Computed values

the conversion of H₂O* + O* into 2 OH* on the Mo(110) slab was studied in harmonic transition-state theory on rev-vdW-DF2 (remark: this method missed its lab check on barriers), where its log₁₀(k_−1/s⁻¹), reverse step, per site with θ = 1 for each reacting adsorbate, T = 300 °C equals 8.9. Within harmonic transition-state theory on RPBE//rev-vdW-DF2, the reaction Ru(CH2CHCH2)2(cod)* → Ru(CH2CHCH2)(cod)* + CH2CHCH2* on Ru(0001) (cod: 1,5-cyclooctadiene) (remark: it probably has a faster way to split; only an estimate, as no saddle converged) is found to have a log₁₀(k_−1/s⁻¹), reverse step, per site with θ = 1 for each reacting adsorbate, T = 300 °C of -3.7 and a log10 of the probability of reaction per surface impingement from the gas at 300 °C of -11.2.